{"compound": "TaN(100) (cubic, clean, distorted)", "system": "surface Ta atom (bonded to 5 N, and to Cl and Mo of the adsorbate; 0.4 Å below the adsorbate-free surface's top heavy atom) beside intact adsorbed MoOCl4, coverage 0.65 per nm²", "method": "RPBE ΔSCF on r2SCAN+rVV10 geometries", "remark": "its lab check passed, but had no case like this; the thin slab distorts; the surface is metastable, as it has a lower form; partly dissociated, with a bond stretched by over 18%; the slab is probably too thin, so it may be 0.4 eV off; its calibration, in a metal, may not carry over; at best metastable, as a reacted form is lower", "Ta 4f7/2 BE (vs. EF, one-point calibration to experiment) [eV]": 23.99}
{"compound": "bare Ta(110)", "system": "surface Ta atom (bonded to 10 Ta, and to Cl and W of the adsorbate; 0.1 Å above the adsorbate-free surface's top heavy atom) beside the adsorbed product of the step WCl4* → WCl3* + Cl* (earlier: WCl5 dissociates at its bond to Cl), coverage 0.81 per nm²", "method": "r2SCAN ΔSCF on r2SCAN+rVV10 geometries", "remark": "its lab check passed, but had no case like this; the product may have lower forms", "Ta 4f7/2 BE (vs. EF, one-point calibration to experiment) [eV]": 22.18, "Ta 4f7/2 chemical shift referenced to the substrate's own Ta 4f7/2 line [eV]": 0.61, "Ta 4f7/2 initial-state shift vs. the substrate line [eV]": 0.65, "final-state contribution to the Ta 4f7/2 core-level shift relative to the substrate peak [eV]": -0.04}